First-principles data

When Ge2HfO4 in P42/mbc is calculated with MACE-MPA-0 (machine-learned potential) (remark: without LO-TO splitting), the highest phonon wavenumber at q = 0 (without LO–TO splitting) is 605 cm⁻¹.